DFT results

Calculations on Ga5N2As2Sb [R3m] (+2% biaxial strain in the (0001) plane) with GGA-PBEsol (remark: doubtful: differences from other cells or methods may come from unequal k-meshes, smearings or other settings) yield a lowest optical phonon at the zone centre (negative if imaginary) of 35.80 cm⁻¹.
Calculations on hafnium trisulfide (HfS3) [#11] (+1% uniaxial strain along [100]) with r2SCAN+D3(BJ) yield a lowest optical phonon at the zone centre (negative if imaginary) of 70.93 cm⁻¹.